When the Ti-In-Ga compound Ti2InGa [P4/mmm, #123] is calculated with optB86b-vdW (remark: without LO-TO splitting), the top zone-centre optical mode is 261 1/cm. We ran PET-OMat-S (machine-learned potential) on Mg2Zn2S3Te [Amm2, #38] (pressure: 3 GPa) (remark: without LO-TO splitting) and found that its top zone-centre optical mode is 398 1/cm. We ran rVV10 on alpha-Bi2SeO5 [Aem2, #39] (biaxially strained by +1.6% in the (100) plane, cell otherwise fixed) (remark: without LO-TO splitting) and found that its top zone-centre optical mode is 739 1/cm. We ran MACE-MPA-0 (machine-learned potential) on Na2H2ClF3 [Pm, #6] (biaxially strained by +4.5% in the (001) plane, cell otherwise fixed) (remark: without LO-TO splitting) and found that its top zone-centre optical mode is 1764 1/cm.